First-principles data

Within DFT-PBE, Ru2ZrGe (Fm-3m) is found to have a volume of 15.5 Å³ per atom.

tetragonal RbFe<sub>2</sub>(PO<sub>4</sub>)<sub>2</sub> (I-4, tetragonal) was studied in DFT-r2SCAN, where its volume equals 18.3 Å³ per atom.